First-principles data

intermetallic Ni2AuIn2 in P3m1 by MACE-MPA-0 (machine-learned potential) -> average volume per atom 18 A^3/atom